First-principles data

According to r2SCAN+rVV10, SbTe2F6 (space group P-1, triclinic) has a density of 4.90 g/cm³, an energy above competing phases of 54 meV/atom and a cohesive energy of 3.47 eV/atom.